Task: estimate the PBE+D3(BJ) result for monoclinic Hf3S2Se2Te2 (#12).
Answer: average DOS within approximately ±0.2 eV of the Fermi level 0.150 states/eV per atom

Task: estimate the DFT-PBEsol result for a tetragonal Cd(101) slab (#139) (13.9 Å thick).
Answer: average DOS within approximately ±0.2 eV of the Fermi level 0.397 states/eV per atom

Q: What does DFT-PBEsol give for the (010) surface of CoTe2 (Pnnm) (12.4 Å film)?
A: The average DOS within approximately ±0.2 eV of the Fermi level is 0.462 states/eV per atom.

Task: estimate the DFT-r2SCAN result for a cubic Li2PtSb(110) slab (#216) (18.0 Å thick).
Answer: average DOS within approximately ±0.2 eV of the Fermi level 0.297 states/eV per atom

Q: What does DFT-PBEsol give for a tetragonal YNi2B2C(100) slab (#139) (3.5 Å thick)?
A: The average DOS within approximately ±0.2 eV of the Fermi level is 0.516 states/eV per atom.

Task: estimate the PBE+D3(BJ) result for rhombohedral In2Te3 (#166).
Answer: average DOS within approximately ±0.2 eV of the Fermi level 0.264 states/eV per atom

Q: What does DFT-PBE give for a trigonal Ag2CuIn(11-20) slab (#156) (7.4 Å thick) (remark: doubtful)?
A: The average DOS within approximately ±0.2 eV of the Fermi level is 0.357 states/eV per atom.

Task: estimate the DFT-r2SCAN result for an orthorhombic Hf3ZrCN(010) slab (#38) (15.1 Å thick).
Answer: average DOS within approximately ±0.2 eV of the Fermi level 0.551 states/eV per atom

Task: estimate the DFT (LDA) result for a rhombohedral IrPt(10-10) slab (#166) (5.5 Å thick).
Answer: average DOS within approximately ±0.2 eV of the Fermi level 1.557 states/eV per atom

Q: What does DFT-PBE give for the (001) surface of rock-salt HfN (Fm-3m) (11.2 Å film)?
A: The average DOS within approximately ±0.2 eV of the Fermi level is 0.321 states/eV per atom.

Q: What does DFT-r2SCAN give for orthorhombic WIrO4 (#65)?
A: The average DOS within approximately ±0.2 eV of the Fermi level is 0.231 states/eV per atom.

Task: estimate the DFT-PBEsol result for orthorhombic Ta2MoCN2 (#38).
Answer: average DOS within approximately ±0.2 eV of the Fermi level 0.181 states/eV per atom, isotropic shear modulus μ (Hill approximation) 184.5 GPa, Young's modulus (Voigt–Reuss–Hill average) 465.5 GPa, ν_VRH 0.261, polycrystalline P-wave velocity 6.815 km/s and aggregate shear-wave velocity V_S 3.873 km/s